orthorhombic Ni2PdSb (Pmmn) was studied in r²SCAN, where its hyperbolic spectral bandwidth Δ(ħω) equals 0.00 eV and its average interband ε₂ between 800 and 2500 nm equals 21.